Relaxed structures from a DFT study of interstitial Si near the interface of SiO2 on Si3N4

They can include metastable forms and reference structures, such as a clean host or a free molecule. Learned potentials proposed many of the starting structures, and made any amorphous part.

A periodic cell (H11N81O75Si98, charge +1, net moment 1 μB), relaxed in HSE06:
265
Lattice="11.3 0 0 0 11.3 0 0.0291 0.0511 25.4063" pbc="T T T"
O 6.29 10.143 0.119
Si 6.853 8.622 0.229
N 1.788 6.484 0.34
Si 3.204 9.74 0.293
O 10.477 10.587 0.342
O 8.997 5.902 0.375
N 10.713 7.877 0.441
Si 9.645 2.264 0.7
O 4.971 5.931 0.799
N 4.182 8.379 0.8
N 1.668 9.28 0.875
O 11.088 2.969 0.964
Si 1.151 2.036 1.077
Si 6.11 4.816 1.085
N 3.77 11.156 1.071
N 8.302 3.105 1.273
Si 3.474 3.846 1.321
Si 5.504 10.92 1.259
Si 10.006 6.625 1.407
N 6.267 1.046 1.595
O 2.553 2.559 1.694
N 5.082 3.527 1.719
N 6.616 7.971 1.821
N 9.271 0.892 1.85
Si 10.616 11.136 1.892
N 11.208 5.528 2
Si 1.526 6.153 1.961
Si 7.773 1.607 2.056
N 0.671 0.895 2.229
N 2.714 4.983 2.329
N 7.102 5.296 2.428
Si 5.025 8.434 2.358
Si 1.302 9.209 2.57
Si 5.518 2.166 2.696
Si 8.032 3.906 2.776
N 5.2 10.072 2.781
Si 7.393 6.939 2.943
N 9.148 7.12 2.896
H 10.277 9.063 2.938
N 10.984 9.787 2.874
Si 3.751 11.032 2.859
N 1.476 7.562 3.074
N 7.073 2.557 3.388
Si 10.983 4.631 3.44
H 3.63 6.908 3.482
N 2.382 10.201 3.51
N 4.304 1.277 3.601
N 0.875 3.439 3.742
N 9.49 3.868 3.71
N 4.401 7.523 3.69
Si 0.706 1.71 3.829
Si 2.378 4.253 3.831
H 9.714 1.828 4.097
N 10.478 1.3 4.485
Si 9.655 6.723 4.523
N 11.161 6.006 4.638
N 6.837 7.409 4.575
N 2.41 5.679 4.718
Si 1.341 6.931 4.712
N 1.963 1.159 4.898
N 3.446 3.544 4.968
Si 3.528 1.879 5.055
H 7.46 2.442 5.111
N 8.43 5.565 5.107
Si 5.254 7.252 5.147
Si 1.901 10.735 5.094
Si 9.031 4.027 5.415
N 0.355 10.443 5.727
Si 10.308 0.319 5.808
N 8.09 2.69 5.888
Si 3.327 5.008 5.925
Si 7.79 6.863 5.914
N 9.281 7.775 5.855
N 4.868 5.714 6
H 5.604 10.708 6.133
N 1.867 7.7 6.209
N 3.064 10.154 6.249
H 10.866 4.983 6.318
N 8.967 10.664 6.293
N 4.209 1.525 6.614
N 10.177 4.301 6.615
N 5.082 8.316 6.557
Si 3.365 8.527 6.791
Si 4.382 11.114 6.815
Si 9.326 9.068 6.908
N 10.72 0.851 7.374
N 2.321 5.167 7.354
Si 5.8 5.292 7.39
N 7.008 6.573 7.393
Si 0.364 10.662 7.431
Si 7.458 2.493 7.451
N 6.061 3.56 7.525
Si 1.852 6.783 7.723
N 6.837 0.842 7.818
N 7.726 9.164 7.77
Si 8.035 10.891 7.75
Si 6.34 8.152 7.86
Si 4.701 2.552 7.971
N 10.783 9.291 7.988
N 0.606 3.178 8.213
Si 10.251 3.795 8.197
N 1.583 0.236 8.296
N 3.192 7.669 8.312
Si 0.473 1.539 8.474
N 8.863 2.772 8.457
N 4.33 10.801 8.535
Si 1.991 4.049 8.584
N 3.295 3.049 8.841
N 4.936 5.527 8.835
N 0.606 6.946 8.935
Si 5.723 0.366 9.132
N 8.867 11.213 9.237
Si 0.294 8.6 9.309
Si 2.757 10.848 9.315
Si 4.32 6.995 9.431
N 5.618 8.148 9.481
Si 9.255 1.559 9.591
N 5.242 1.899 9.559
N 10.248 4.811 9.584
H 5.357 4.991 9.584
H 9.336 5.043 9.95
N 1.808 9.486 9.861
N 10.937 1.584 10.042
N 1.727 4.811 10.12
Si 0.267 5.729 10.174
Si 3.783 2.309 10.33
N 6.424 10.667 10.294
N 2.929 0.777 10.601
Si 7.994 11.208 10.707
N 10.993 8.7 10.919
Si 5.833 9.158 10.857
N 8.249 1.64 10.969
N 3.877 6.455 11.024
H 8.851 7.119 10.964
Si 2.937 4.987 11.311
Si 0.053 2.444 11.483
Si 1.289 9.145 11.461
Si 1.631 0.783 11.647
N 3.669 3.422 11.672
N 11.172 6.242 11.81
Si 10.008 7.564 11.758
O 7.019 8.783 11.935
N 4.425 9.147 11.945
Si 3.78 7.574 12.332
N 1.152 10.613 12.298
N 8.572 10.875 12.313
N 2.063 7.94 12.445
Si 8.746 1.314 12.553
O 2.216 5.335 12.738
N 10.313 1.956 12.783
Si 1.149 6.545 12.929
O 5.541 4.636 12.998
Si 7.35 9.956 13.051
N 5.964 11.033 13.09
Si 4.399 3.497 13.303
N 9.571 8.168 13.303
Si 4.52 10.183 13.385
H 10.147 8.962 13.56
O 7.731 1.747 13.74
O 5.119 2.13 13.695
O 3.18 11.095 13.723
O 7.426 6.703 13.838
N 4.645 6.979 13.758
Si 5.997 5.89 13.926
Si 1.604 10.679 13.944
Si 6.28 1.104 14.058
Si 11.17 1.906 14.246
O 1.037 3.014 14.234
O 0.623 0.494 14.538
O 0.784 6.786 14.501
Si 8.364 7.893 14.499
O 3.426 3.728 14.626
N 7.501 9.391 14.675
O 1.345 9.347 14.75
N 4.78 9.457 14.939
O 6.215 5.12 15.338
Si 4.462 7.826 15.254
O 10.126 2.19 15.398
O 6.252 0.45 15.547
Si 2.108 3.214 15.455
Si 1.448 7.908 15.487
Si 6.21 10.104 15.692
O 2.98 7.537 15.792
O 9.061 7.648 15.932
O 2.288 1.756 16.209
O 5.56 7.327 16.352
O 1.397 4.249 16.518
Si 6.274 5.91 16.744
O 10.386 5.671 16.882
O 0.778 8.113 16.927
Si 10.162 1.917 16.98
O 0.019 0.867 17.337
O 8.677 1.425 17.272
Si 9.225 6.729 17.258
O 6.101 9.882 17.3
Si 1.623 0.807 17.408
O 7.739 6.077 17.4
Si 0.11 4.583 17.5
O 1.91 10.487 17.472
O 5.383 5.042 17.725
O 10.52 3.267 17.755
Si 1.171 9.166 18.12
O 4.619 2.715 18.382
Si 7.876 1.725 18.628
O 7.199 3.192 18.593
O 2.217 1.507 18.735
Si 5.725 3.846 18.74
O 9.599 7.485 18.651
O 11.05 9.637 18.733
Si 5.765 10.693 18.676
O 4.304 0.076 18.794
O 6.737 0.645 18.79
O 0.548 5.104 18.945
Si 3.777 1.57 19.156
O 2.061 8.345 19.213
Si 9.921 8.81 19.553
O 8.956 1.485 19.786
O 8.512 9.557 19.78
O 5.983 9.773 19.991
O 5.685 4.579 20.167
O 3.812 6.531 20.232
Si 0.708 4.945 20.545
Si 2.483 7.432 20.508
O 3.874 2.057 20.687
O 1.811 3.777 20.736
Si 7.338 9.8 20.889
O 1.297 6.407 20.976
Si 4.813 5.572 21.095
O 10.553 8.717 21.056
Si 8.917 0.955 21.31
O 10.623 4.511 21.323
Si 3.103 3.206 21.523
O 7.627 11.272 21.551
O 10.203 11.334 21.618
O 2.866 8.438 21.726
O 3.969 4.5 21.973
O 5.787 6.478 21.985
O 7.267 8.655 22.022
O 8.931 2.365 22.108
Si 10.811 9.931 22.134
O 1.092 10.239 22.335
Si 10.018 3.516 22.497
O 2.638 2.433 22.834
Si 6.798 7.354 22.881
O 11.269 2.655 23.02
Si 2.167 9.203 22.955
O 8.082 6.45 23.286
O 10.122 9.453 23.509
Si 1.389 2.925 23.697
O 9.321 4.3 23.733
O 1.431 4.605 23.755
O 1.256 8.152 23.793
O 3.659 6.54 24.003
O 3.194 9.836 24.05
N 6.098 7.766 24.391
Si 8.323 5.346 24.455
Si 2.52 5.501 24.576
H 9.573 1.802 24.745
O 1.49 1.878 24.93
O 6.903 4.769 25.031
Si 4.684 7.165 25.13
Si 9.943 9.269 25.095
O 3.336 4.237 25.181
Si 1.064 8.001 25.382
O 8.428 8.877 25.356

A periodic cell (H11N81O75Si98), relaxed in HSE06:
265
Lattice="11.3 0 0 0 11.3 0 0.0291 0.0511 25.4063" pbc="T T T"
O 6.31 10.13 0.127
Si 6.869 8.608 0.24
N 1.803 6.469 0.34
Si 3.222 9.726 0.294
O 10.493 10.578 0.336
O 8.999 5.907 0.381
N 10.728 7.862 0.443
Si 9.652 2.249 0.704
O 4.989 5.916 0.806
N 4.198 8.365 0.808
N 1.684 9.267 0.868
O 11.099 2.949 0.955
Si 1.164 2.019 1.075
Si 6.125 4.799 1.099
N 3.791 11.141 1.071
N 8.314 3.092 1.289
Si 3.49 3.826 1.323
Si 5.523 10.906 1.269
Si 10.019 6.613 1.417
N 6.284 1.033 1.608
O 2.57 2.538 1.685
N 5.097 3.509 1.728
N 9.281 0.874 1.846
N 6.634 7.955 1.83
Si 10.63 11.124 1.891
N 11.219 5.511 1.999
Si 1.539 6.137 1.962
Si 7.788 1.594 2.074
N 0.685 0.881 2.227
N 2.724 4.962 2.323
N 7.117 5.279 2.439
Si 5.042 8.417 2.371
Si 1.318 9.195 2.566
Si 5.535 2.151 2.713
Si 8.047 3.89 2.796
N 5.217 10.057 2.787
N 9.164 7.098 2.906
H 10.29 9.048 2.946
N 10.998 9.768 2.859
Si 3.769 11.02 2.865
Si 7.41 6.921 2.954
N 1.495 7.547 3.066
N 7.089 2.541 3.408
Si 10.998 4.619 3.447
H 3.648 6.89 3.491
N 2.396 10.19 3.497
N 4.322 1.261 3.613
N 0.892 3.426 3.737
N 9.506 3.852 3.72
N 4.426 7.498 3.697
Si 0.723 1.696 3.834
Si 2.396 4.241 3.834
H 9.738 1.851 4.105
N 10.487 1.288 4.471
Si 9.677 6.706 4.54
N 11.188 5.996 4.635
N 6.856 7.368 4.582
N 2.444 5.673 4.707
Si 1.37 6.921 4.71
N 1.985 1.148 4.894
N 3.458 3.529 4.97
Si 3.549 1.867 5.078
N 8.472 5.54 5.144
Si 1.921 10.723 5.087
H 7.447 2.436 5.215
Si 5.275 7.215 5.161
Si 9.066 3.996 5.438
N 0.36 10.428 5.677
Si 10.313 0.315 5.804
N 9.289 7.774 5.844
Si 3.34 4.994 5.933
Si 7.812 6.842 5.929
N 8.115 2.681 5.954
N 4.895 5.674 6.015
N 1.892 7.702 6.192
N 3.113 10.143 6.209
H 5.638 10.701 6.212
H 10.939 4.914 6.305
N 8.965 10.671 6.296
N 4.24 1.528 6.634
N 10.267 4.21 6.586
N 5.104 8.292 6.551
Si 3.39 8.524 6.78
Si 9.33 9.07 6.896
Si 4.393 11.113 6.851
N 2.304 5.163 7.331
N 10.757 0.836 7.358
Si 5.828 5.272 7.422
N 7.024 6.562 7.401
Si 0.389 10.634 7.381
Si 7.529 2.474 7.55
N 6.121 3.545 7.611
Si 1.862 6.789 7.716
N 7.736 9.153 7.759
Si 8.054 10.88 7.782
N 6.867 0.844 7.888
Si 6.356 8.141 7.865
N 10.791 9.282 7.939
Si 4.73 2.549 8.023
N 1.656 0.198 8.155
Si 10.297 3.786 8.202
N 0.629 3.144 8.293
N 3.205 7.674 8.299
Si 0.556 1.486 8.45
N 8.991 2.692 8.516
Si 2.005 4.067 8.595
N 4.33 10.786 8.564
N 3.32 3.089 8.838
N 4.94 5.532 8.843
N 0.61 6.965 8.897
Si 5.719 0.356 9.173
Si 0.28 8.605 9.281
Si 2.729 10.875 9.316
N 8.92 11.139 9.253
N 10.193 4.969 9.444
Si 4.323 7.003 9.432
N 5.63 8.146 9.476
Si 9.437 1.445 9.638
N 5.185 1.864 9.616
H 5.319 4.979 9.601
N 1.76 9.515 9.833
N 11.149 1.314 10.083
H 9.45 4.745 10.091
N 1.745 4.892 10.082
Si 0.244 5.755 10.139
Si 3.686 2.287 10.347
N 6.453 10.652 10.301
N 2.719 0.843 10.536
Si 8.025 11.19 10.713
N 10.933 8.719 10.867
Si 5.835 9.152 10.858
N 8.348 1.604 10.951
N 3.876 6.481 11.022
H 8.793 7.125 10.955
Si 1.166 0.903 11.343
Si 2.922 5.017 11.301
Si 1.207 9.226 11.436
Si 11.308 2.832 11.628
N 3.638 3.452 11.663
Si 9.961 7.581 11.719
N 11.144 6.279 11.769
N 4.417 9.162 11.92
O 7 8.773 11.954
N 1.008 10.71 12.225
Si 3.738 7.612 12.309
N 8.557 10.865 12.333
N 2.02 8.003 12.396
Si 8.76 1.307 12.569
O 2.194 5.397 12.719
N 10.292 1.925 12.831
Si 1.114 6.6 12.885
O 5.499 4.653 13.005
Si 7.324 9.966 13.052
N 5.942 11.045 13.077
Si 4.35 3.509 13.288
N 9.542 8.172 13.28
Si 4.491 10.202 13.356
H 10.122 8.964 13.535
O 3.156 11.087 13.645
O 7.684 1.77 13.698
O 5.074 2.145 13.696
O 7.387 6.714 13.845
N 4.603 7.012 13.751
Si 1.569 10.751 13.823
Si 5.947 5.915 13.921
Si 6.245 1.124 14.033
Si 11.151 1.892 14.26
O 0.958 3.07 14.287
O 0.749 6.843 14.46
Si 8.34 7.905 14.48
O 0.667 0.532 14.58
O 3.382 3.755 14.616
O 1.311 9.407 14.657
N 7.479 9.402 14.677
N 4.76 9.49 14.928
Si 4.421 7.866 15.241
O 6.16 5.154 15.343
O 10.099 2.149 15.424
Si 1.408 7.992 15.418
O 6.237 0.474 15.531
Si 2.071 3.252 15.459
Si 6.189 10.13 15.674
O 2.93 7.605 15.767
O 9.048 7.663 15.913
O 2.279 1.806 16.233
O 5.494 7.356 16.366
O 1.387 4.29 16.546
Si 6.231 5.949 16.741
O 10.353 5.685 16.892
O 0.737 8.183 16.87
Si 10.154 1.913 16.998
Si 9.197 6.755 17.242
O 8.675 1.411 17.314
O 6.1 9.914 17.292
Si 1.623 0.831 17.404
O 11.317 0.882 17.385
O 7.701 6.124 17.392
Si 0.083 4.6 17.501
O 1.915 10.51 17.473
O 5.373 5.065 17.741
O 10.498 3.281 17.757
Si 1.16 9.187 18.087
O 4.627 2.723 18.379
O 7.201 3.208 18.606
O 9.579 7.512 18.639
O 2.221 1.515 18.743
Si 7.87 1.737 18.654
Si 5.724 3.86 18.739
O 11.051 9.656 18.736
Si 5.766 10.705 18.675
O 4.304 0.084 18.804
O 6.728 0.661 18.832
O 0.508 5.118 18.956
Si 3.78 1.58 19.151
O 2.038 8.335 19.181
Si 9.92 8.827 19.545
O 8.943 1.507 19.824
O 8.517 9.581 19.791
O 5.985 9.773 19.988
O 5.676 4.583 20.174
O 3.804 6.541 20.224
Si 0.693 4.951 20.547
Si 2.467 7.44 20.485
O 3.88 2.077 20.682
O 1.798 3.784 20.735
Si 7.334 9.804 20.892
O 1.291 6.411 20.975
Si 4.802 5.584 21.091
O 10.553 8.722 21.051
Si 8.908 0.955 21.337
O 10.618 4.51 21.341
Si 3.096 3.216 21.514
O 7.618 11.27 21.575
O 10.195 11.333 21.642
O 2.852 8.448 21.704
O 3.952 4.516 21.971
O 5.777 6.486 21.985
O 7.267 8.65 22.021
O 8.928 2.36 22.148
Si 10.809 9.925 22.14
O 1.088 10.238 22.353
Si 10.022 3.512 22.514
O 2.641 2.431 22.824
Si 6.8 7.349 22.882
O 11.276 2.65 23.027
Si 2.17 9.196 22.954
O 8.079 6.434 23.281
O 10.125 9.43 23.511
Si 1.399 2.916 23.7
O 9.337 4.301 23.753
O 1.444 4.594 23.764
O 1.268 8.136 23.79
O 3.677 6.528 24.01
O 3.207 9.818 24.048
N 6.112 7.756 24.398
Si 8.328 5.343 24.464
Si 2.539 5.488 24.581
H 9.568 1.797 24.746
O 1.506 1.864 24.926
O 6.915 4.754 25.04
Si 4.701 7.151 25.141
Si 9.959 9.255 25.101
O 3.359 4.223 25.181
Si 1.079 7.986 25.382
O 8.444 8.864 25.366

A periodic cell (H11N81O75Si98), relaxed in HSE06:
265
Lattice="11.3 0 0 0 11.3 0 0.0291 0.0511 25.4063" pbc="T T T"
O 6.309 10.143 0.073
Si 6.863 8.617 0.195
Si 3.218 9.759 0.243
N 1.799 6.494 0.299
O 10.472 10.595 0.334
O 8.998 5.927 0.37
N 10.727 7.889 0.418
Si 9.673 2.277 0.698
O 4.969 5.947 0.795
N 4.197 8.396 0.758
N 1.684 9.301 0.834
O 11.121 2.98 0.935
N 3.799 11.171 1.015
Si 1.174 2.036 1.073
Si 6.113 4.841 1.096
Si 5.534 10.937 1.212
N 8.336 3.125 1.271
Si 3.492 3.85 1.289
Si 10.023 6.642 1.396
N 6.306 1.062 1.551
O 2.58 2.563 1.67
N 5.099 3.541 1.699
N 6.635 7.977 1.792
N 9.3 0.911 1.855
Si 1.546 6.168 1.925
Si 10.635 11.147 1.886
Si 7.802 1.624 2.049
N 11.227 5.545 1.974
N 0.689 0.906 2.223
N 2.727 4.99 2.278
Si 5.045 8.451 2.323
N 7.117 5.311 2.431
Si 1.333 9.231 2.537
Si 5.55 2.176 2.657
N 5.226 10.092 2.731
Si 8.055 3.92 2.776
Si 3.776 11.052 2.807
Si 7.42 6.959 2.93
N 9.173 7.135 2.885
H 10.31 9.069 2.924
N 11.014 9.796 2.856
N 1.506 7.582 3.021
N 7.093 2.567 3.376
Si 11.011 4.659 3.425
N 4.327 1.296 3.525
H 3.67 6.924 3.472
N 2.414 10.223 3.47
N 0.904 3.466 3.712
N 9.516 3.902 3.699
N 4.439 7.549 3.663
Si 0.736 1.736 3.822
Si 2.408 4.28 3.795
H 9.751 1.86 4.126
N 10.522 1.33 4.494
Si 9.698 6.754 4.522
N 2.466 5.724 4.644
N 11.206 6.039 4.61
N 6.878 7.423 4.557
Si 1.386 6.967 4.667
N 2.017 1.191 4.853
N 3.472 3.573 4.935
Si 3.581 1.901 4.986
N 8.495 5.592 5.14
Si 5.291 7.278 5.127
Si 1.955 10.771 5.067
H 7.544 2.418 5.174
Si 9.099 4.044 5.418
N 0.422 10.507 5.723
N 9.325 7.835 5.83
Si 10.373 0.385 5.852
N 8.216 2.671 5.907
Si 3.341 5.054 5.887
Si 7.842 6.91 5.907
N 4.89 5.746 5.972
N 1.905 7.769 6.136
N 3.139 10.201 6.198
H 10.94 4.979 6.341
H 5.689 10.66 6.258
N 9.03 10.725 6.311
N 4.367 1.524 6.464
N 5.121 8.34 6.527
N 10.272 4.26 6.594
Si 3.404 8.576 6.745
Si 4.439 11.138 6.83
Si 9.394 9.127 6.899
N 2.255 5.252 7.246
N 10.813 0.891 7.413
N 6.204 3.639 7.41
Si 5.857 5.346 7.351
N 7.046 6.636 7.373
Si 0.474 10.723 7.429
Si 7.585 2.51 7.488
Si 4.828 2.622 7.743
Si 1.841 6.87 7.667
N 6.924 0.88 7.807
Si 6.383 8.216 7.835
N 7.786 9.209 7.767
Si 8.115 10.936 7.786
N 10.847 9.375 7.966
Si 10.31 3.797 8.204
N 1.704 0.289 8.291
N 0.633 3.171 8.296
N 3.198 7.731 8.262
N 8.975 2.741 8.533
N 3.345 3.113 8.461
Si 2.006 4.113 8.474
Si 0.56 1.529 8.572
N 4.351 10.905 8.562
N 4.966 5.584 8.784
N 0.6 7.072 8.86
Si 5.768 0.462 9.106
Si 0.329 8.702 9.31
N 8.903 11.245 9.296
N 5.333 2.054 9.357
Si 4.334 7.059 9.375
N 5.626 8.226 9.434
N 10.247 4.934 9.468
H 5.365 5.045 9.544
Si 2.794 10.995 9.462
Si 9.416 1.552 9.721
H 9.337 5.13 9.854
N 1.816 9.603 9.92
Si 3.805 2.403 9.95
N 1.739 4.969 9.953
Si 0.268 5.825 10.055
N 11.115 1.413 10.162
N 6.419 10.779 10.323
N 3.072 0.996 10.646
H 8.848 7.148 10.814
Si 5.825 9.233 10.819
Si 8.014 11.246 10.755
N 10.944 8.779 10.887
N 3.88 6.525 10.964
N 8.39 1.642 11.085
N 3.433 3.444 11.216
Si 2.905 5.068 11.182
Si 1.186 9.329 11.489
Si 0.46 1.148 11.748
N 11.175 6.298 11.695
Si 9.976 7.578 11.656
O 7.005 8.811 11.878
N 4.444 9.197 11.931
Si 2.699 2.085 12.125
Si 3.733 7.643 12.271
N 0.908 10.801 12.306
N 8.578 10.816 12.349
N 2.022 8.046 12.396
O 2.189 5.374 12.629
Si 8.884 1.223 12.654
Si 1.131 6.603 12.828
N 10.521 1.674 12.876
O 5.134 4.404 13.141
Si 7.332 9.915 13.06
N 9.46 8.013 13.232
N 5.987 11.076 13.185
Si 4.528 10.208 13.389
O 7.247 6.502 13.649
H 10.058 8.728 13.631
O 3.153 11.056 13.642
N 4.544 6.956 13.701
Si 4.234 3.159 13.828
O 7.877 1.665 13.851
Si 5.782 5.731 13.869
Si 1.559 10.742 13.878
Si 6.445 1.028 14.28
Si 11.259 1.909 14.372
O 5.335 2.149 14.425
O 0.726 6.814 14.4
Si 8.206 7.659 14.354
O 1.033 3.109 14.466
N 7.417 9.183 14.625
O 0.793 0.559 14.727
O 1.274 9.383 14.677
N 4.737 9.437 14.935
O 3.411 3.73 15.138
Si 4.37 7.802 15.195
O 6.121 5.08 15.322
Si 1.368 7.94 15.396
O 10.168 2.185 15.495
O 6.523 0.219 15.684
O 2.886 7.555 15.742
Si 6.214 9.916 15.722
Si 2.007 3.247 15.774
O 8.868 7.374 15.808
O 5.426 7.275 16.323
O 2.155 1.787 16.501
Si 6.11 5.854 16.729
O 1.293 4.307 16.779
O 0.682 8.086 16.847
O 10.192 5.562 16.973
Si 10.109 1.882 17.068
Si 9.027 6.64 17.24
O 8.601 1.424 17.276
O 6.013 9.7 17.34
O 11.192 0.778 17.495
O 7.538 6.023 17.47
O 1.828 10.417 17.515
Si 1.496 0.723 17.571
Si 11.25 4.571 17.666
O 5.19 4.967 17.674
O 10.461 3.194 17.92
Si 1.084 9.074 18.087
O 4.44 2.645 18.385
O 7.021 3.114 18.529
Si 7.751 1.678 18.605
O 9.419 7.486 18.583
O 6.678 0.532 18.746
Si 5.557 3.781 18.692
O 10.971 9.551 18.709
Si 5.695 10.586 18.671
O 4.247 11.299 18.811
O 2.099 1.317 18.953
O 0.337 5.179 19.089
Si 3.688 1.47 19.214
O 1.958 8.231 19.184
Si 9.814 8.768 19.517
O 8.799 1.511 19.808
O 8.439 9.569 19.763
O 5.91 9.72 20.029
O 5.59 4.534 20.115
O 3.776 6.512 20.233
Si 2.441 7.402 20.51
Si 0.658 4.942 20.645
O 3.868 2.023 20.721
O 1.778 3.769 20.732
Si 7.281 9.774 20.893
O 10.454 8.674 21.027
Si 4.779 5.542 21.078
O 1.295 6.381 21.081
Si 8.843 0.931 21.309
O 10.595 4.49 21.438
Si 3.075 3.185 21.518
O 7.563 11.239 21.576
O 10.141 11.302 21.552
O 2.848 8.456 21.679
O 3.937 4.481 21.976
O 5.79 6.423 21.955
O 7.266 8.607 22.006
Si 10.759 9.905 22.079
O 8.907 2.316 22.153
O 1.044 10.216 22.258
Si 9.989 3.459 22.565
O 2.609 2.408 22.824
Si 6.797 7.305 22.859
Si 2.142 9.218 22.907
O 11.249 2.601 23.068
O 8.082 6.399 23.267
O 10.116 9.465 23.488
Si 1.38 2.897 23.711
O 9.301 4.242 23.802
O 1.422 4.579 23.758
O 1.251 8.165 23.761
O 3.667 6.532 23.973
O 3.175 9.859 23.996
N 6.106 7.745 24.364
Si 8.32 5.333 24.473
Si 2.526 5.493 24.549
H 9.582 1.788 24.757
O 1.517 1.844 24.932
O 6.897 4.777 25.043
O 3.359 4.234 25.146
Si 4.685 7.164 25.107
Si 9.95 9.278 25.077
O 8.438 8.867 25.323
Si 1.077 8.015 25.353
